DFT results

Al<sub>2</sub>In<sub>3</sub>P<sub>5</sub> (#119), (001)-plane biaxial strain: -2%; r2SCAN+D4 (remark: doubtful); mean electron effective mass: 0.26 m_e
Pd<sub>4</sub>Mn (#139); PBEsol; net magnetic moment: 0.86 μB/atom
Sc2AlP3 (P-6m2), at 2.5 GPa; PBEsol; change in volume: -2.350 %
c-hafnium(IV) oxide; SCAN; calculated band gap: 4.25 eV; vs observed: HfO2 (monoclinic, P21/c): band gap 5.7 eV
InPGe (#194); PBEsol; density: 5.755 g/cm³; mean distance to the nearest neighbour: 2.724 Å; lattice constant a: 4.337 Å; lattice constant c: 7.738 Å; mean distance from the P site to its 3 nearest neighbours: 2.504 Å
Sn<sub>4</sub>La<sub>3</sub> (#63), uniaxial [010] strain of -0.75%; MACE-MPA-0 (machine-learned potential); volume: 30.9 Å³/atom
Ge<sub>3</sub>Si<sub>3</sub>N<sub>8</sub> (#6), uniaxial [100] strain of -1.5%; PBE (remark: doubtful); hole mass (harmonic mean over directions): 1.248 m_e
SnInAg<sub>2</sub> (#156), (0001)-plane biaxial strain: -1%; PBEsol; lattice constant a: 3.227 Å; lattice constant c: 18.32 Å; density: 9.030 g/cm³; mean distance to the nearest neighbour: 2.899 Å; shortest distance from Sn to its first shell of neighbours: 2.930 Å; longest distance from Sn to its first shell of neighbours: 3.227 Å